| compound | space group | theory | remark | E$_{mix}$ (ref. InAlO$_{3}$ and GaAlO$_{3}$, both R3c) [meV atom⁻¹] |
|---|---|---|---|---|
| InGaAl2O6 | R3 | r2SCAN | doubtful: it includes the strain energy of another functional's geometry | 17.84 |